DFT results

Formula  Symmetry  Case  Theory  Remark  Lattice constant b [Å]  Lattice constant c [Å]
silver gold fluoride (AgAuF4)  #47  superlattice with a 1 + 1 repeat  r2SCAN+D3(BJ)  doubtful  4.612  5.573